When CsSc3Au2Te6 in C2/m is calculated with optB88-vdW (remark: doubtful: it includes the strain energy of another functional's geometry), the enthalpy of formation is -0.95 eV atom⁻¹.
We ran DFT-PBE on a (001)-oriented surface of orthorhombic MnP (manganese monophosphide) in #62 (11.6 Å film) (remark: doubtful) and found that its DOS near E_F (about ±0.2 eV) is 1.229 states/eV per atom.
When a neutral C-site vacancy (V_C) (6-fold site) in monoclinic Al4C3 (tetraaluminium tricarbide) in #12 (under +1.2% of biaxial strain in the (11-20) plane, 28-atom cell, Al-rich) is calculated with MACE-MPA-0 (machine-learned potential), the defect formation enthalpy ΔH_f is 1.18 eV.
We ran DFT-r2SCAN on Li6AsPO8 in Pm (remark: doubtful) and found that its m_h* (harmonic average over directions) is 3.527 m_e.
We ran DFT-PBEsol on a (11-20)-oriented surface of trigonal InBPSb in #156 (5.8 Å film) and found that its ⟨d_NN⟩ is 2.143 Å, its extent of the slab's atomic coordinates along the surface normal is 4.292 Å and its shortest nearest-neighbor distance is 1.857 Å.
We ran DFT-PBEsol on a (11-20)-oriented surface of trigonal In2AlAsSb2 in #156 (8.8 Å film) and found that its CBM depth below vacuum is 3.98 eV.
When a sheet of rhombohedral GeSb2SeTe3 in #160 (2 layers) is calculated with DFT-HSE06 (remark: doubtful), the CBM depth below vacuum is 5.21 eV.
We ran PBE+D3(BJ) on a sheet of rhombohedral BiSbSeTe2 in #160 (1 layer) and found that its energy of cleavage is 0.47 J/m^2.